DFT results

CrSBr [No. 109] was studied in r²SCAN+rVV10, where its DOS effective mass of electrons mde equals 1.44 m_0, its electron effective mass in the lightest direction equals 0.75 m_0, its m*e along the heaviest axis equals 1.33 m_0, its energy separation to the next conduction band at the CBM equals 0.04 eV, its density of states effective mass of holes mdh equals 5.44 m_0 and its smallest principal effective mass of holes equals 1.23 m_0.